First-principles data

* reaction MoO2(acac)2* → MoO2(CH3C(O)CC(CH3)O)(acac)* + H* on Mo(110) precovered with 4.6 H per nm², 1.75 nm² cell, acac: acetylacetonate: harmonic transition-state theory on RPBE//rev-vdW-DF2 (remark: an adsorbed state may be short-lived; may be too fast, as any rise to the separated fragments isn't counted) log10 of the forward rate constant in s⁻¹ (200 °C) 6.1, log10 of the forward rate constant in s⁻¹ (300 °C) 7.3, log10 of the forward rate constant in s⁻¹ (400 °C) 8.2
* reaction Co(iPr-amd)2* → Co(iPr-amd)* + iPr-amd* on Si-terminated CoSi2(111) precovered with 2.0 N(CH3)2 per nm², 1.49 nm² cell, iPr-amd: N,N'-diisopropylacetamidinate: harmonic transition-state theory on RPBE//rev-vdW-DF2 (remark: a lower path may have been missed; only an estimate, as no saddle converged; may be too fast, as any rise to the separated fragments isn't counted; may be bound too weakly, as this method favours another spin; the reactant is unbound in this method, so this means little) log10 of the forward rate constant in s⁻¹ (200 °C) -17.3, log10 of the forward rate constant in s⁻¹ (300 °C) -12.6, log10 of the forward rate constant in s⁻¹ (400 °C) -9.2
* dissociation of adsorbed HCHO into adsorbed HCO and H on CO-precovered Ir(111) (7.8 CO per nm²), 1.03 nm² cell: harmonic transition-state theory on rev-vdW-DF2 (remark: this method missed its lab check on clean surfaces' barriers; the layer rearranges into a higher form than its reference, and a lower one may exist; the saddle is mainly another motion than the bond's breaking) log10 of the forward rate constant in s⁻¹ (200 °C) 11.3, log10 of the forward rate constant in s⁻¹ (300 °C) 11.5, log10 of the forward rate constant in s⁻¹ (400 °C) 11.7, log10 of the backward rate constant in s⁻¹ (300 °C, per site at unit coverages) 6.0
* dissociation of adsorbed CHCHCCHCCH into adsorbed CHCCHCCHC and H on Rh(100): harmonic transition-state theory on optB88-vdW//rev-vdW-DF2 (remark: the same calculation in rev-vdW-DF2 missed its lab check on barriers) log10 of the forward rate constant in s⁻¹ (200 °C) 6.2, log10 of the forward rate constant in s⁻¹ (300 °C) 7.5, log10 of the forward rate constant in s⁻¹ (400 °C) 8.3, log10 of the backward rate constant in s⁻¹ (300 °C, per site at unit coverages) 7.2
* reaction RuCp2* → Ru(Cp)* + (Cp)* on Ru(10-15) precovered with 8.9 CO per nm², 1.69 nm² cell: harmonic transition-state theory on optB88-vdW//rev-vdW-DF2 (remark: the same calculation in rev-vdW-DF2 missed its lab check on clean surfaces' barriers; an adsorbate's ring lies on the surface, and has nearly left its metal; the saddle has no imaginary mode on a rigid slab; may be too fast, as any rise to the separated fragments isn't counted) log10 of the forward rate constant in s⁻¹ (200 °C) 1.0, log10 of the forward rate constant in s⁻¹ (300 °C) 3.0, log10 of the forward rate constant in s⁻¹ (400 °C) 4.4
* elementary step AlH₃* → AlH₂* + H* on D0₂₃-type ZrAl₃(110) with Al termination: harmonic transition-state theory on rev-vdW-DF2 (remark: this method missed its lab check on barriers) log10 of the forward rate constant in s⁻¹ (200 °C) 10.1, log10 of the forward rate constant in s⁻¹ (300 °C) 10.8, log10 of the forward rate constant in s⁻¹ (400 °C) 11.2, log10 of the backward rate constant in s⁻¹ (300 °C, per site at unit coverages) 11.6, log10 of the reaction probability per collision from the gas (300 °C) 0.0